Computed values

r²SCAN+rVV10 gives the ligand transfer O* + COCl2 → O-COCl* + Cl*, which hands Cl to a top Ti atom (originally bonded to 5 O) on clean TiO2(110) (rutile) (1.15 nm² surface cell) (remark: sensitive to the slab's thickness) a length of the new Cl-Ti bond in the product of 2.22 Å and a length of the new C-O bond in the product of 1.28 Å.